Simulation summary

## 4H-SiC, (C_Si + Al_Si) complex, 4H polytype, charge 0, spin 1/2, on the quasi-cubic site of Si and the quasi-cubic site of Si, about C1 symmetry, nucleus: Si with 4 C at 1.87 to 1.94 Å, 1.94 Å from the atom with the most spin
DD-PBE0 on HSE06 geometries results
remark: the isotropic part lacks core polarization
isotropic part of the ²⁹Si hyperfine tensor: 24.9 MHz
anisotropic ²⁹Si hyperfine constant b (A∥ = a + 2b): -2.20 MHz

## Si, (H_i + S_Si) complex, charge 0, spin 1/2, about C3v symmetry, nucleus: Si with 4 Si at 2.35 to 2.36 Å, 3.86 Å from the atom with the most spin, mean of 3 alike
HSE06 results
remark: the cell is far too small for this state; the isotropic part lacks core polarization
isotropic part of the ²⁹Si hyperfine tensor: -22.4 MHz
anisotropic ²⁹Si hyperfine constant b (A∥ = a + 2b): -0.62 MHz

## β-Si3N4 in P63/m, no. 176, (Hf_Si + C_Si) complex, charge -1, spin 1/2, about Cs symmetry, nucleus: Si with 4 N at 1.73 to 1.78 Å, 2.89 Å from the atom with the most spin, mean of 2 alike
PBEsol on HSE06 geometries results
remark: the isotropic part lacks core polarization
isotropic part of the ²⁹Si hyperfine tensor: -50.8 MHz
anisotropic ²⁹Si hyperfine constant b (A∥ = a + 2b): -3.29 MHz